{"formula": "In3S4", "sg": "Fd-3m, #227", "case": "r2SCAN lattice parameters and atomic positions", "xc": "PBEsol", "ρλ at constant λ [×10⁻¹⁶ Ω m²]": 23.6}
{"formula": "Al2CuMg", "sg": "Cmcm, #63", "xc": "RPBE", "remark": "not checked against measurements", "product of bulk resistivity and electron mean free path for current along a, with constant mean free path [×10⁻¹⁶ Ω m²]": 11.3, "ρλ along the b axis at constant λ [×10⁻¹⁶ Ω m²]": 16.4, "c-axis ρ₀λ figure of merit in the constant-mean-free-path approximation [×10⁻¹⁶ Ω m²]": 10.7, "ρλ averaged over directions at constant λ [×10⁻¹⁶ Ω m²]": 12.4}
{"formula": "D022 Al3Ta", "case": "D0₂₂ phase", "xc": "RPBE", "remark": "not checked against measurements", "product of bulk resistivity and electron mean free path for current along a, with constant mean free path [×10⁻¹⁶ Ω m²]": 61.2, "c-axis ρ₀λ figure of merit in the constant-mean-free-path approximation [×10⁻¹⁶ Ω m²]": 43.5, "ρλ averaged over directions at constant λ [×10⁻¹⁶ Ω m²]": 53.9}
{"formula": "CaIn2", "sg": "P6_3/mmc, #194", "case": "r2SCAN lattice parameters and atomic positions", "xc": "LAK", "product of bulk resistivity and electron mean free path for current along a, with constant mean free path [×10⁻¹⁶ Ω m²]": 62.1, "c-axis ρ₀λ figure of merit in the constant-mean-free-path approximation [×10⁻¹⁶ Ω m²]": 134, "ρ·λ (constant-MFP model, with ρ taken as 3/Tr σ) [×10⁻¹⁶ Ω m²]": 75.6}